monoclinic Ba₂CuCr₂F₁₄ [C2/c, No. 15] / r2SCAN+U / mean Bader charge on barium atoms 1.78 e / mean Bader charge on copper atoms 1.44 e / mean Bader charge on chromium atoms 2.32 e / mean Bader charge on fluorine atoms -0.69 e
dolerophanite (Cu₂O(SO₄)) / DFT-r2SCAN / electron DOS effective mass 12 m_e / N_C (300 K) 1.1e+21 cm^-3 / separation between the lowest conduction band and the next one of the same spin 0.03 eV / valence-band hole effective mass 27 m_e / density-of-states mass m_d* for holes 18 m_e / N_V (300 K) 2e+21 cm^-3
tetragonal AgCu₂O₄ [I4₁/a, No. 88] / DFT-r2SCAN / theoretical electronic band gap 0.00 eV
monoclinic C₆H₄CsNO₃ [P2₁/c, No. 14] / DFT-HSE06 / theoretical E_g (direct) 3.81 eV / theoretical band gap including spin-orbit coupling 3.77 eV
cubic TiPdAuAl [F-43m, No. 216] / DFT-r2SCAN / mean Bader charge on titanium atoms 1.53 e / mean Bader charge on palladium atoms -1.30 e / mean Bader charge on gold atoms -1.80 e / mean Bader charge on aluminum atoms 1.57 e
orthorhombic MoCrP [Pnma, No. 62] / DFT-r2SCAN (remark: With all its spins parallel, the crystal lies 40 meV per spin above this order in r2SCAN, which is far less than in the model. So its spins don't follow the model, and none of these values can be relied on) / site-averaged Cr spin moment (incl. induced contributions) 1.89 μ_B
rhombohedral BaCu₄P₁₀ [R3m, No. 160] / DFT-r2SCAN / bulk/shear modulus ratio 1.75 / longitudinal wave speed c_L 5.99 km/s / shear wave velocity 3.41 km/s / average speed of sound 3.79 km/s / Debye temperature (Θ_D) 423 K / κ_L,min 1.0 W m-1 K-1
Mg6Cu16Si7-type Hf₆Ni₁₆Ge₇ / DFT-r2SCAN / N(E_F) with SOC 0.52 per eV per atom
monoclinic BaVSe₃ [P2₁/m, No. 11] / r2SCAN+rVV10 / μ_0M 0.085 T
orthorhombic Ni₆OF₁₁ [Amm2, No. 38] / r2SCAN+U / modulus of rigidity 42.8 GPa / tensile modulus 115 GPa / Poisson ratio 0.34 / ρ 4.81 g cm⁻³ / bulk modulus 123 GPa / universal anisotropic index 3.1
orthorhombic BaSrPdAu [Amm2, No. 38] / DFT-r2SCAN / mean Bader charge on barium atoms 1.18 e / mean Bader charge on strontium atoms 1.33 e / mean Bader charge on palladium atoms -1.25 e / mean Bader charge on gold atoms -1.27 e
VNCl4 [P-1] / r2SCAN+U+rVV10 / minimum nitrogen–chlorine bond distance d_min 1.59 Å / minimum vanadium–nitrogen bond distance d_min 1.63 Å / minimum vanadium–chlorine bond distance d_min 2.21 Å